Computed values

When tetragonal CsRbK$_{4}$Te$_{2}$H$_{2}$ [I4/mmm] is calculated with LDA, the volume is 30.0 Å³ per atom.
We ran r2SCAN on orthorhombic Ti$_{2}$RuSi$_{2}$ [Immm] (+1.6% biaxial strain in the (001) plane) and found that its cell length a is 3.835 angstrom, its b is 5.170 angstrom, its c-axis length is 7.563 angstrom, its mass density is 5.603 g/cm3, its mean nearest-neighbor separation is 2.478 angstrom and its shortest Ru–X distance (X in the first shell) is 2.378 angstrom.